Within vdW-DF-cx, sulfur substituting for phosphorus in Ni₂PO₅ [Fddd] (1 in every 4 substituted) is found to have a DOS near E_F (about ±0.4 eV) of 0.233 states/eV per atom, a total spin magnetic moment of the cell of 0.001 μ_B and a maximum local spin moment of 1.288 μ_B.
A neutral zinc vacancy (site 2 of 2) in Zn₃GeSb₄ [I4̄2m] (32-atom simulation cell) was studied in DFT (r2SCAN), where its DOS near E_F (about ±0.4 eV) equals 0.407 states/eV per atom.
D03 WTa₃ [Fm3̄m] was studied in DFT (r2SCAN), where its DOS near E_F (about ±0.4 eV) equals 1.031 states/eV per atom.
Within DFT (PBEsol), a neutral copper vacancy in Ba₂CuN₂ [I4/mmm] (25-atom simulation cell) is found to have a DOS near E_F (about ±0.4 eV) of 0.756 states/eV per atom.
Within DFT (PBEsol), InAuCuBi [P3m1] is found to have a DOS near E_F (about ±0.4 eV) of 0.368 states/eV per atom.
Neutral carbon in an interstitial position in MnPd₃ [P6₃/mmc] (24-atom simulation cell) was studied in DFT (PBEsol), where its DOS near E_F (about ±0.4 eV) equals 0.895 states/eV per atom, its spin polarization P close to the Fermi level equals 12.59 %, its total spin magnetic moment of the cell equals 25.69 μ_B and its maximum local spin moment equals 3.904 μ_B.
Within DFT (PBEsol), a neutral tin vacancy (site 1 of 2) in Pt₁₂GaSn₃ [P4/mmm] (32-atom simulation cell) is found to have a DOS near E_F (about ±0.4 eV) of 0.567 states/eV per atom.
Ag substituting for Al (site 1 of 2) in D022 VAl3 [I4/mmm] (1 in 27) was studied in hybrid DFT (HSE06), where its DOS near E_F (about ±0.4 eV) equals 0.314 states/eV per atom.
Sulfur substituting for chlorine in TmBi₂O₄Cl [P4/mmm] (1 in every 4 substituted) was studied in DFT (PBEsol), where its DOS near E_F (about ±0.4 eV) equals 0.755 states/eV per atom, its spin polarization P close to the Fermi level equals -83.30 %, its total spin magnetic moment of the cell equals 8.961 μ_B and its maximum local spin moment equals 1.874 μ_B.
Within hybrid DFT (HSE06), a neutral lanthanum vacancy (next to 3 Pt and 4 Zn) in La₄Pt₃Zn [Pmm2] (32-atom simulation cell) is found to have a DOS near E_F (about ±0.4 eV) of 0.667 states/eV per atom.
Cadmium substituting for indium in InGaSb₂ [C222] (1 in every 8 substituted) was studied in vdW-DF-cx, where its DOS near E_F (about ±0.4 eV) equals 0.385 states/eV per atom.
Within BEEF-vdW, Cd substituting for Zn in Mg5Ag2Zn [Pbam] (1 in 4) is found to have a DOS near E_F (about ±0.4 eV) of 0.298 states/eV per atom.
Within MS-B86bl, Co₃Si [P6₃/mmc] is found to have a DOS near E_F (about ±0.4 eV) of 0.909 states/eV per atom.
Within AM05, tantalum substituting for vanadium in VCo₇ [Fm3̄m] (1 in every 4 substituted) (remark: doubtful) is found to have a DOS near E_F (about ±0.4 eV) of 1.210 states/eV per atom, a spin polarization P close to the Fermi level of -47.08 %, a total spin magnetic moment of the cell of 34.31 μ_B and a maximum local spin moment of 1.770 μ_B.
Iridium substituting for cobalt in InCoSb [F4̄3m] (1 in every 8 substituted) was studied in HSEsol, where its DOS near E_F (about ±0.4 eV) equals 0.417 states/eV per atom.
A neutral palladium vacancy (next to 8 Pd and 4 Zr) in ZrPd₆Ga [P4/mmm] (32-atom simulation cell) was studied in TASK, where its DOS near E_F (about ±0.4 eV) equals 0.320 states/eV per atom.
Within EV93, Sn substituting for Ge (4-fold site) in La2Au4GaGe3 [C222] (1 in 9) is found to have a DOS near E_F (about ±0.4 eV) of 0.368 states/eV per atom.
Within DFT (PBEsol), Hf₃ZrP₃O [Imma] is found to have a DOS near E_F (about ±0.4 eV) of 0.493 states/eV per atom.
Within PBEsol+SOC, TaVGa [Imma] is found to have a DOS near E_F (about ±0.4 eV) of 0.767 states/eV per atom.
Within hybrid DFT (HSE06), Pd₈Ni₃Pt [P1] is found to have a DOS near E_F (about ±0.4 eV) of 0.393 states/eV per atom, a spin polarization P close to the Fermi level of -36.30 % and a maximum local spin moment of 1.468 μ_B.
TiNbCo₆ [P6̄m2] was studied in rev-vdW-DF2 (remark: doubtful: the average over energy may be far from the value at the Fermi level itself, and can even change the other way), where its DOS near E_F (about ±0.4 eV) equals 1.266 states/eV per atom.
Ag₃Br₂Cl₃ [Cm] was studied in TM, where its DOS near E_F (about ±0.4 eV) equals 0.413 states/eV per atom.
Within hybrid DFT (HSE06), Sc₄Rh₂NiGa [R3̄m] is found to have a DOS near E_F (about ±0.4 eV) of 0.436 states/eV per atom.
Neutral germanium on the silicon site (site 3 of 5) in Sn₂Si₅C₂Ge₅ [P1] (28-atom simulation cell) was studied in HISS, where its DOS near E_F (about ±0.4 eV) equals 0.073 states/eV per atom.
In₅CP₄ [I4/m] was studied in DFT (r2SCAN), where its DOS near E_F (about ±0.4 eV) equals 0.502 states/eV per atom.
Neutral ruthenium on the aluminum site in Hf₆RuAl₂ [P6̄2m] (27-atom simulation cell) was studied in DFT-LDA, where its DOS near E_F (about ±0.4 eV) equals 1.001 states/eV per atom.
A neutral Al-on-Y antisite in Y2NiAl8 [P4/mmm] (33-atom cell) was studied in optB88-vdW, where its DOS near E_F (about ±0.4 eV) equals 0.342 states/eV per atom.
A neutral Ti vacancy (site 6 of 7) in WTi7Si5Ge3 [Pm] (32-atom cell) was studied in HSE03, where its DOS near E_F (about ±0.4 eV) equals 0.474 states/eV per atom.
Within r2SCAN+rVV10+SOC, aluminum substituting for indium (site 2 of 2) in Ni₆In₂SnSb [P2] (1 in every 6 substituted) is found to have a DOS near E_F (about ±0.4 eV) of 0.591 states/eV per atom.
Lead substituting for tin in MgTi₄SnC₂ [P6̄m2] (1 in every 4 substituted) was studied in DFT (r2SCAN), where its DOS near E_F (about ±0.4 eV) equals 0.531 states/eV per atom.
Within DFT (r2SCAN), niobium substituting for palladium in delafossite PdCoO₂ (1 in every 7 substituted) is found to have a DOS near E_F (about ±0.4 eV) of 0.240 states/eV per atom.
Within DFT (r2SCAN), neutral titanium on the ruthenium site (site 2 of 3) in Ti₃Ta₂NbRu₆ [I4mm] (24-atom simulation cell) is found to have a DOS near E_F (about ±0.4 eV) of 0.624 states/eV per atom.